- phosphorus replacing one tantalum atom 0.9 Å below the nitrogen-terminated (10$\bar{1}$1) face of ε-phase TaN, relaxed P position: off-site: rev-vdW-DF2 (remark: metastable, as a structure with a displaced host atom lies lower) shortest P–Ta distance 2.53 Å